Formula  Symmetry  Theory  Remark  Heat of formation [eV per atom]  experiment
NbRu2Al  P4/mmm  DFT-LDA  -  -0.57  -
Rh3Ni  P-6m2  DFT-LDA  -  0.08  -
CuI  Cmcm  DFT (PBE)  -  0.02  CuI (marshite, F-43m): formation enthalpy -67.8 kJ/mol (298 K)
Sr2ZnP2  I4/mmm  r2SCAN meta-GGA  doubtful  -1.03  -